Simulation summary

[TPSS] monoclinic Al4AsSb3(0 1 0) (Cm), 10.7 Å thick (remark: doubtful: it includes the strain energy of another functional's geometry): surface energy per unit area = 0.6 J m-2
[PBEsol] monoclinic ZnMgO2(0 1 0) (C2/m), 7.5 Å thick: surface energy per unit area = 1.9 J m-2
[PBEsol] rhombohedral AlLaO3(11-20), 10.7 Å thick: surface energy per unit area = 1.4 J m-2
[vdW-DF-cx] orthorhombic NiTiSi2(1 0 0) (Pmn21), 5.7 Å thick (remark: doubtful: it includes the strain energy of another functional's geometry): surface energy per unit area = 1.9 J m-2
[MACE-MPA-0 (machine-learned potential)] rock salt PbTe(0 0 1), 16.4 Å thick: surface energy per unit area = 0.2 J m-2
[r2SCAN] trigonal MoTaCN(11-20) (P3m1), 7.3 Å thick: surface energy per unit area = 2.8 J m-2
[r2SCAN] delafossite CuLaO2(11-20) (R-3m), 3.8 Å thick: surface energy per unit area = 0.7 J m-2
[PBEsol] orthorhombic Cu3Co(0 0 1) (Cmcm), 5.3 Å thick: surface energy per unit area = 2.1 J m-2